First-principles data

At the PBEsol level, monoclinic ordered Hf0.25Ti0.75Si (Pm, monoclinic) (Pm order with 40% unlike pairs) shows a volume of 15.1 Å³ per atom. According to PW91, tetragonal Co2PCl (P-4m2, tetragonal) has a calculated band gap of 0.00 eV.